Computed values

Crystal; Symmetry; Case; Functional; Unrelaxed defect formation energy [eV]; Total moment difference (final − initial) [μ_B]
strontium calcium palladium oxide SrCaPdO₃; #12; neutral V_Ca center, Ca-rich growth conditions; r2SCAN meta-GGA; 8.76; 0.1